Q: What does DFT (PBEsol) give for a neutral ruthenium-on-sodium antisite defect (Ru_Na) in monoclinic Na1 O6 Ru1 Sr2 (space group P2₁/c, #14) (40 atoms/cell) (remark: doubtful: the moment doesn't fit the electron count, so bands are partly filled on this k-mesh)?
A: The net spin magnetization integrated over the cell is 10.78 μB and the maximum local spin moment is 1.500 μB.

Task: estimate the DFT (PBEsol) result for Li substituting for Zn (site 3 of 3) in MgZn3S3Te (space group Pm) (16.7% Li) (remark: doubtful).
Answer: net spin magnetization integrated over the cell 0.250 μB and maximum local spin moment 0.060 μB

Task: estimate the r2SCAN+D3(BJ) result for a neutral boron self-interstitial (Bᵢ) in monoclinic Al1 As6 B3 Ga2 (space group Cm, #8) (48 atoms/cell).
Answer: net spin magnetization integrated over the cell 0.997 μB and maximum local spin moment 0.180 μB

Q: What does vdW-DF give for substitutional zinc on the silicon site (Zn_Si) in trigonal Mg2 O4 Si1 (space group P3̄m1, #164) (substitution level 1/6)?
A: The net spin magnetization integrated over the cell is 2 μB and the maximum local spin moment is 0.533 μB.

Task: estimate the r2SCAN meta-GGA result for substitutional titanium on the scandium site (Ti_Sc) (site 3 of 4) in monoclinic In3 N8 Sc5 (space group P2/m, #10) (substitution level 1/10) (remark: doubtful: the moment doesn't fit the electron count, so bands are partly filled on this k-mesh).
Answer: net spin magnetization integrated over the cell 0.875 μB and maximum local spin moment 0.573 μB

Q: What does r2SCAN meta-GGA give for substitutional copper on the zinc site (Cu_Zn) (site 2 of 4) in trigonal Cd4 S3 Se5 Zn4 (space group P3m1, #156) (substitution level 1/12) (remark: doubtful: the moment doesn't fit the electron count, so bands are partly filled on this k-mesh)?
A: The net spin magnetization integrated over the cell is 0.720 μB and the maximum local spin moment is 0.239 μB.

Task: estimate the r2SCAN meta-GGA result for a neutral arsenic-on-gallium antisite defect (As_Ga) (site 1 of 3) in trigonal As2 Ga3 In3 Sb4 (space group P3m1, #156) (36 atoms/cell) (remark: doubtful).
Answer: net spin magnetization integrated over the cell 0.222 μB and maximum local spin moment 0.029 μB

Q: What does r2SCAN meta-GGA give for a neutral indium vacancy defect (Vac_In) in monoclinic Ca1 Cl1 In1 O2 (space group C2/m, #12) (30 atoms/cell)?
A: The net spin magnetization integrated over the cell is 3 μB and the maximum local spin moment is 0.831 μB.

Q: What does vdW-DF2 give for a neutral Li interstitial in FeAsO4 (space group P-1) (36-atom cell) (remark: doubtful)?
A: The net spin magnetization integrated over the cell is 0.160 μB and the maximum local spin moment is 3.880 μB.

Task: estimate the DFT-LDA result for a neutral uranium vacancy defect (Vac_U) in tetragonal As1 Sb1 U1 (space group P4/nmm, #129) (24 atoms/cell) (remark: doubtful).
Answer: net spin magnetization integrated over the cell 3.037 μB

Q: What does TASK give for Rh substituting for Mg in orthorhombic MgSiN2 (space group Pna21) (1 in 8)?
A: The net spin magnetization integrated over the cell is 0.999 μB and the maximum local spin moment is 0.701 μB.

Q: What does r2SCAN+rVV10 give for substitutional arsenic on the tellurium site (As_Te) in orthorhombic Cs2 Mn3 Te4 (space group Ibam, #72) (substitution level 1/16) (remark: not the ground state)?
A: The net spin magnetization integrated over the cell is 59 μB and the maximum local spin moment is 4.574 μB.

Q: What does r2SCAN+D3(BJ)-ATM give for substitutional titanium on the iridium site (Ti_Ir) in monoclinic Cu1 Ir1 S2 (space group P2₁/m, #11) (substitution level 1/8)?
A: The net spin magnetization integrated over the cell is 1 μB and the maximum local spin moment is 0.789 μB.

Task: estimate the r2SCAN+rVV10 result for substitutional aluminum on the germanium site (Al_Ge) in rhombohedral F6 Ge1 K2 Mn1 (space group R3̄, #148) (substitution level 1/4) (remark: doubtful).
Answer: net spin magnetization integrated over the cell 21 μB

Q: What does TM give for substitutional chromium on the titanium site (Cr_Ti) (next to 10 Pd and 4 Ti) in tetragonal Pd5 Ti3 (space group P4/mmm, #123) (substitution level 1/12) (remark: doubtful)?
A: The net spin magnetization integrated over the cell is 2.427 μB.

Q: What does HSE06 hybrid DFT give for substitutional zinc on the gallium site (Zn_Ga) in a sheet of Ga1 Rh1 Se3 (substitution level 1/4) (remark: doubtful)?
A: The net spin magnetization integrated over the cell is 0.500 μB and the maximum local spin moment is 0.109 μB.

Task: estimate the r2SCAN+rVV10 result for a neutral Ni-on-V antisite in NiV2F12 (space group P-1) (45-atom cell).
Answer: net spin magnetization integrated over the cell 7 μB and maximum local spin moment 1.929 μB

Task: estimate the r2SCAN meta-GGA result for substitutional tungsten on the titanium site (W_Ti) in tetragonal Mg2 O4 Ti1 (space group P4₁22, #91) (substitution level 1/4).
Answer: net spin magnetization integrated over the cell 1.998 μB and maximum local spin moment 1.228 μB

Task: estimate the HSE06 hybrid DFT result for a neutral Sb vacancy (site 1 of 7) in InAl6Sb7 (space group R3m) (42-atom cell) (remark: doubtful).
Answer: net spin magnetization integrated over the cell 0.000 μB and maximum local spin moment 0.000 μB

Q: What does HSE06 hybrid DFT give for V substituting for Zn in ZnTe (space group F-43m) (25% V)?
A: The net spin magnetization integrated over the cell is 3 μB and the maximum local spin moment is 2.583 μB.

Q: What does vdW-DF2 give for substitutional copper on the magnesium site (Cu_Mg) in tetragonal Cd1 Mg1 S2 (space group P4̄m2, #115) (substitution level 1/8)?
A: The net spin magnetization integrated over the cell is 1 μB and the maximum local spin moment is 0.339 μB.

Q: What does TASK give for a neutral oxygen vacancy defect (Va_O) (site 1 of 3) in monoclinic Hf3 O8 V1 (space group C2/m, #12) (36 atoms/cell)?
A: The net spin magnetization integrated over the cell is 5 μB and the maximum local spin moment is 1.742 μB.

Task: estimate the BEEF-vdW result for substitutional arsenic on the sulfur site (As_S) (site 1 of 2) in triclinic Ga1 H1 S1 (space group P1, #1) (substitution level 1/8).
Answer: net spin magnetization integrated over the cell 0.997 μB and maximum local spin moment 0.207 μB

Task: estimate the r2SCAN meta-GGA result for substitutional nitrogen on the oxygen site (N_O) (site 1 of 4) in orthorhombic Mg7 O8 Zn1 (space group Pmmm, #47) (substitution level 1/16).
Answer: net spin magnetization integrated over the cell 1 μB and maximum local spin moment 0.520 μB